First-principles data

Calculations on a single quintuple layer of Ga2S2Se in the α-In2Se3 type with S-Ga-S-Ga-Se atomic sheets from the bottom (polar structure (tetrahedral metal below), homogeneous reversal with the lattice fixed, starting from tetrahedral metal below and octahedral above, s is the all-atom path length) with r²SCAN+rVV10 (remark: not checked against measurements) yield an energy relative to the start at s = 2.36 Å of 81.1 meV per 5-atom cell, an energy relative to the start at s = 2.75 Å of 82.9 meV per 5-atom cell, an energy relative to the start at s = 3.06 Å of 79.7 meV per 5-atom cell, an energy relative to the start at s = 3.33 Å of 71.1 meV per 5-atom cell, an energy relative to the start at s = 3.65 Å of 52.8 meV per 5-atom cell and an energy relative to the start at s = 3.96 Å of 36.3 meV per 5-atom cell.